DFT results

AgVP$_2$O$_7$(001) surface in P2$_1$/c, no. 14, terminated by 2 O over P$_2$O, 2 O and O, from the bulk band edges | DFT-HSE06 | E$_{vac}$ − E$_{CBM}$ 6.7 eV
Y6GaAl2 in Immm, (110) surface, ending in Y over 2 Y | DFT-r2SCAN | WF 3.0 eV
SrRu$_2$O$_8$(01-12) surface in R-3, no. 148, terminated by O over O, Ru, O, O and Sr | DFT-r2SCAN | average surface stress (f$_{xx}$ + f$_{yy}$)/2 (positive in tension) -0.1 N/m
LuWO4 in P2/c, (001) surface, ending in half a plane of O over half a plane of O and O | r2SCAN+U | μ$_{loc}$ (topmost W atoms) 0.32 μB
Cu$_2$ZnGeSe$_2$S$_2$ in Pmn2$_1$, no. 31, H in an interstitial position (H$_\text{i}$) | r2SCAN with HSE06 band edges | (1+/1−) thermodynamic transition level above the valence band edge 0.91 eV | (1+/1−) thermodynamic transition level below the conduction band edge 0.55 eV
HfZrO$_4$ in Pc, no. 7, Mg–F complex (Mg$_\text{Hf}$–F$_\text{O}$), an ordered alloy | DFT-HSE06 (remark: the host may rearrange around F_O–Mg_Hf(+1); shallow levels aren't counted) | highest stable charge state 1 e
Ta$_2$PdS$_6$ in C2/m, no. 12, interstitial S (S$_\text{i}$), in the growth that favours it most | r2SCAN+rVV10 with HSE06 band edges (remark: further charges may be stable) | charge-state +2 formation energy (E$_F$ at the VB maximum) 1.20 eV | charge-state 0 formation energy (E$_F$ at the VB maximum) 1.51 eV
Sc$_2$GaGe(001) surface in Amm2, no. 38, terminated by Sc over Ga | DFT-r2SCAN | WF 3.1 eV
wurtzite GaN in P6$_3$mc, no. 186, Sc–O complex (Sc$_\text{Ga}$–O$_\text{N}$) | DFT-r2SCAN | pair binding energy ((O$_\text{N}$–Sc$_\text{Ga}$)$^{1+}$ from O$_\text{N}^{1+}$ + Sc$_\text{Ga}^{0}$, energy cost of separating the pair) 0.35 eV
Be2SnSiP4 in I-4, (001) surface, ending in half a plane of BeSn over 2 P | DFT-r2SCAN | mean surface excess energy per unit area 1.20 J m⁻² | offset of the empty surface band minimum below the bulk CBM 0.49 eV | mean tensile surface stress averaged over in-plane directions 1.9 N/m
YNbO$_2$(SeO$_3$)$_2$(010) surface in Cmce, no. 64, terminated by a half-occupied layer of O over O | DFT-r2SCAN | energy of filled surface states above the top of the valence band 0.88 eV | offset of the empty surface band minimum below the bulk CBM 0.80 eV | average surface stress (f$_{xx}$ + f$_{yy}$)/2 (positive in tension) 0.9 N/m
YCu2 in Imma, dilute Ca solute | DFT-r2SCAN (remark: it replaces Y) | solution energy E$_{sol}$ at solute saturation 0.17 eV | solute relaxation volume 1.0 Å³ per solute atom
Ca$_2$Fe$_3$O$_8$(-111) surface in P-1, no. 2, terminated by O over O and O, from the bulk band edges | DFT-HSE06 | E$_{vac}$ − E$_{CBM}$ 5.2 eV
Gd$_2$NiO$_4$(101) surface in I4/mmm, no. 139, terminated by NiO over O, from the bulk band edges | DFT-HSE06 | E$_{vac}$ − E$_{CBM}$ 1.9 eV
ThCl$_4$ in I4$_1$/amd, no. 141, Cl vacancy (V$_\text{Cl}$) | r2SCAN+rVV10 with HSE06 band edges (remark: further charges may be stable) | zero-phonon line energy E$_{ZPL}$ for capture of a hole by the defect with charge 0 4.09 eV | lattice relaxation energy for hole capture by the 0 charge state 0.84 eV | mean energy of the phonons coupled to hole capture by a centre of charge 0 31 meV | lower bound on the electron–phonon coupling strength (Huang–Rhys S) for hole capture at defect charge 0 27.2 | classical barrier for nonradiative hole capture in charge state 0 3.15 eV | photoluminescence peak energy for radiative recombination of a valence-band hole with the defect in charge state 0 3.25 eV
ZrSi2O6 in C2/c, interstitial Zr | r2SCAN with HSE06 band edges | zero-phonon line energy E$_{ZPL}$ for capture of a hole by the defect with charge +2 3.86 eV | lattice relaxation energy for hole capture by the +2 charge state 0.97 eV | mean energy of the phonons coupled to hole capture by a centre of charge +2 71 meV | lower bound on the electron–phonon coupling strength (Huang–Rhys S) for hole capture at defect charge +2 13.6 | classical barrier for nonradiative hole capture in charge state +2 2.17 eV | photoluminescence peak energy for radiative recombination of a valence-band hole with the defect in charge state +2 2.90 eV